Ni3S8 (R-3) | r²SCAN+rVV10 | compression modulus: 81 GPa
LiMgPtAl (P4/nmm) | r2SCAN meta-GGA | compression modulus: 96 GPa
anti-bixbyite Ca3N2 | r2SCAN meta-GGA | compression modulus: 73 GPa
TbPt7Ge2 (No. 139) | r2SCAN meta-GGA | compression modulus: 195 GPa
Nb4W5 (No. 139) | r2SCAN meta-GGA | compression modulus: 250 GPa
YTi3N4 (No. 221) | r²SCAN+rVV10 | compression modulus: 250 GPa
La4RuAg (F-43m) | r2SCAN meta-GGA | compression modulus: 49 GPa
half-Heusler TaRhSn | r²SCAN+rVV10 | compression modulus: 186 GPa
CuZn3InS5 (No. 1) | r2SCAN meta-GGA | compression modulus: 76 GPa
NiInSb (No. 216) | r²SCAN+rVV10 | compression modulus: 99 GPa
ScMg2Ag (No. 216) | r2SCAN meta-GGA | compression modulus: 61 GPa
MoSeS (No. 164) | r²SCAN+D4 | compression modulus: 51 GPa
TaRu2Pt (No. 123) | r2SCAN meta-GGA | compression modulus: 303 GPa